Calculated properties

Formula; Symmetry; Theory; Bulk modulus [GPa]
Li2BaSiSSe3; Cm; DFT-PBEsol; 39
Mg6Y6Rh2Ag2ZnAu; P-6, hexagonal; PET-MAD-S 1.6 (machine-learned potential); 61
Nb8Rh; I4/mmm; DFT-PBEsol; 198
Hf3TaSiGe; Aem2, orthorhombic; DFT-PBEsol; 163